Within r²SCAN, NiRhZn6 [Fmmm] is found to have a unscreened plasma energy of free electrons of 6.31 eV, a least unscreened plasma energy over polarisations of 5.58 eV, a lowest plasmon of 14.40 eV, a plasmonic quality −ε1/ε2 at 633 nm of 0.64, a sunlight absorbed by an opaque piece of 30 % and a daylight through a 10 nm film of 30 %.
Within r²SCAN, Sr2Zn5Al3 [P-4m2] is found to have a unscreened plasma energy of free electrons of 5.27 eV, a least unscreened plasma energy over polarisations of 4.55 eV, a lowest plasmon of 11.82 eV, a plasmonic quality −ε1/ε2 at 633 nm of 0.30, a sunlight absorbed by an opaque piece of 34 % and a daylight through a 10 nm film of 24 %.
Within r²SCAN, dichromium phosphide [P-62m] is found to have a unscreened plasma energy of free electrons of 2.99 eV, a least unscreened plasma energy over polarisations of 1.71 eV, a lowest plasmon of 20.43 eV, a sunlight absorbed by an opaque piece of 50 %, a daylight through a 10 nm film of 25 % and a width of hyperbolic range of 0.13 eV.
Ca3Pd2Ag [Cmmm] was studied in r²SCAN, where its unscreened plasma energy of free electrons equals 4.95 eV, its least unscreened plasma energy over polarisations equals 4.76 eV, its lowest plasmon equals 9.96 eV, its plasmonic quality −ε1/ε2 at 633 nm equals 1.9, its sunlight absorbed by an opaque piece equals 30 % and its daylight through a 10 nm film equals 51 %.
YSb2 [Pnma] was studied in r²SCAN+rVV10, where its unscreened plasma energy of free electrons equals 3.26 eV, its least unscreened plasma energy over polarisations equals 1.96 eV, its lowest plasmon equals 15.26 eV, its sunlight absorbed by an opaque piece equals 47 %, its daylight through a 10 nm film equals 18 % and its width of hyperbolic range equals 0.00 eV.
Within r²SCAN, ScMgSb [P4/nmm] is found to have a unscreened plasma energy of free electrons of 2.80 eV, a least unscreened plasma energy over polarisations of 1.81 eV, a lowest plasmon of 14.31 eV, a sunlight absorbed by an opaque piece of 60 %, a daylight through a 10 nm film of 26 % and a width of hyperbolic range of 0.00 eV.
Within r²SCAN, Sr2Pt2Ga [C2/c] is found to have a unscreened plasma energy of free electrons of 2.22 eV, a least unscreened plasma energy over polarisations of 1.71 eV, a lowest plasmon of 11.53 eV, a plasmonic quality −ε1/ε2 at 633 nm of 0.08, a sunlight absorbed by an opaque piece of 45 % and a daylight through a 10 nm film of 31 %.
Within r²SCAN, Ta4Nb5Rh2 [C2/m] is found to have a unscreened plasma energy of free electrons of 4.26 eV, a least unscreened plasma energy over polarisations of 3.54 eV, a lowest plasmon of 21.35 eV, a plasmonic quality −ε1/ε2 at 633 nm of 0.36, a sunlight absorbed by an opaque piece of 32 % and a daylight through a 10 nm film of 16 %.
ScHf2B6 [P6/mmm] was studied in r²SCAN, where its unscreened plasma energy of free electrons equals 5.42 eV, its least unscreened plasma energy over polarisations equals 5.22 eV, its lowest plasmon equals 21.33 eV, its sunlight absorbed by an opaque piece equals 50 %, its daylight through a 10 nm film equals 29 % and its width of hyperbolic range equals 0.00 eV.
SrRh3BAs [Cmcm] was studied in r²SCAN, where its unscreened plasma energy of free electrons equals 2.45 eV, its least unscreened plasma energy over polarisations equals 2.28 eV, its lowest plasmon equals 14.26 eV, its sunlight absorbed by an opaque piece equals 49 %, its daylight through a 10 nm film equals 27 % and its width of hyperbolic range equals 0.00 eV.
Ta3Be2B4 [C2/m] was studied in r²SCAN, where its unscreened plasma energy of free electrons equals 5.95 eV, its least unscreened plasma energy over polarisations equals 5.78 eV, its lowest plasmon equals 23.32 eV, its sunlight absorbed by an opaque piece equals 43 %, its daylight through a 10 nm film equals 21 % and its width of hyperbolic range equals 0.00 eV.
Within r²SCAN, TiRhPdGa [I-4m2] is found to have a unscreened plasma energy of free electrons of 2.13 eV, a least unscreened plasma energy over polarisations of 1.69 eV, a lowest plasmon of 13.33 eV, a sunlight absorbed by an opaque piece of 46 %, a daylight through a 10 nm film of 18 % and a width of hyperbolic range of 0.00 eV.
BaRu2Sn2B [P4/mmm] was studied in r²SCAN, where its unscreened plasma energy of free electrons equals 3.23 eV, its least unscreened plasma energy over polarisations equals 3.00 eV, its lowest plasmon equals 5.24 eV, its sunlight absorbed by an opaque piece equals 53 %, its daylight through a 10 nm film equals 34 % and its width of hyperbolic range equals 0.00 eV.
Within r²SCAN, Zr4Rh [I4/m] is found to have a unscreened plasma energy of free electrons of 4.27 eV, a least unscreened plasma energy over polarisations of 3.79 eV, a lowest plasmon of 12.76 eV, a plasmonic quality −ε1/ε2 at 633 nm of 0.25, a sunlight absorbed by an opaque piece of 37 % and a daylight through a 10 nm film of 22 %.
Within r²SCAN, Pd7AlGe2 [I4/mmm] is found to have a unscreened plasma energy of free electrons of 4.62 eV, a least unscreened plasma energy over polarisations of 4.28 eV, a plasmonic quality −ε1/ε2 at 633 nm of 0.43, a sunlight absorbed by an opaque piece of 36 %, a daylight through a 10 nm film of 26 % and a width of hyperbolic range of 0.00 eV.
Na8AuHg2 [C2/m] was studied in r²SCAN, where its unscreened plasma energy of free electrons equals 4.20 eV, its least unscreened plasma energy over polarisations equals 3.98 eV, its lowest plasmon equals 7.09 eV, its plasmonic quality −ε1/ε2 at 633 nm equals 1.7, its sunlight absorbed by an opaque piece equals 26 % and its daylight through a 10 nm film equals 50 %.
Within r²SCAN, Co2MoGa [Fm-3m] is found to have a unscreened plasma energy of free electrons of 3.66 eV, a lowest plasmon of 16.40 eV, a sunlight absorbed by an opaque piece of 44 %, a daylight through a 10 nm film of 7 % and a mean interband ε2 from 800 to 2500 nm of 11.
Within r²SCAN, YMg2Sn3 [Cmmm] is found to have a unscreened plasma energy of free electrons of 6.22 eV, a least unscreened plasma energy over polarisations of 5.17 eV, a lowest plasmon of 13.27 eV, a plasmonic quality −ε1/ε2 at 633 nm of 0.63, a sunlight absorbed by an opaque piece of 29 % and a daylight through a 10 nm film of 24 %.
Ba4Cu3Al [Pmm2] was studied in r²SCAN, where its unscreened plasma energy of free electrons equals 2.41 eV, its least unscreened plasma energy over polarisations equals 1.80 eV, its lowest plasmon equals 8.05 eV, its plasmonic quality −ε1/ε2 at 633 nm equals 0.11, its sunlight absorbed by an opaque piece equals 46 % and its daylight through a 10 nm film equals 35 %.
LaRhCuGaSn [P4/nmm] was studied in r²SCAN, where its unscreened plasma energy of free electrons equals 3.41 eV, its least unscreened plasma energy over polarisations equals 2.60 eV, its lowest plasmon equals 13.25 eV, its plasmonic quality −ε1/ε2 at 633 nm equals 0.09, its sunlight absorbed by an opaque piece equals 44 % and its daylight through a 10 nm film equals 29 %.
Within r²SCAN, MgNi2P2 [I4/mmm] is found to have a unscreened plasma energy of free electrons of 5.05 eV, a least unscreened plasma energy over polarisations of 4.69 eV, a lowest plasmon of 19.41 eV, a sunlight absorbed by an opaque piece of 49 %, a daylight through a 10 nm film of 42 % and a width of hyperbolic range of 0.00 eV.
YAlSn [Cmcm] was studied in r²SCAN, where its unscreened plasma energy of free electrons equals 4.02 eV, its least unscreened plasma energy over polarisations equals 3.32 eV, its lowest plasmon equals 14.26 eV, its sunlight absorbed by an opaque piece equals 43 %, its daylight through a 10 nm film equals 19 % and its width of hyperbolic range equals 0.00 eV.
terbium dodecaboride [Fm-3m] was studied in r²SCAN, where its unscreened plasma energy of free electrons equals 5.40 eV, its lowest plasmon equals 1.55 eV, its width of clear window above plasmon equals 0.00 eV, its sunlight absorbed by an opaque piece equals 52 %, its daylight through a 10 nm film equals 46 % and its mean interband ε2 from 800 to 2500 nm equals 4.5.
Within r²SCAN, La12Ni6Sb [Im-3] is found to have a unscreened plasma energy of free electrons of 1.91 eV, a lowest plasmon of 10.84 eV, a plasmonic quality −ε1/ε2 at 633 nm of 0.19, a sunlight absorbed by an opaque piece of 40 %, a daylight through a 10 nm film of 29 % and a mean interband ε2 from 800 to 2500 nm of 43.